First-principles data

compound, space group, theory, magnetic moment per atom [μB per atom], experimental value
hexagonal IrTeBr, "P63mc, #186", r²SCAN+D4, 0.00, -
orthorhombic In2PtCe, "Cmcm, #63", r2SCAN, 0.32, -
cubic GaCoFe2, "P-43m, #215", PBE, 1.35, "GaCoFe2 (L2_1, Fm-3m): saturation moment per atom 1.27 μB"
Ni3Ga3SnGe2, P3m1, r2SCAN, 0.00, -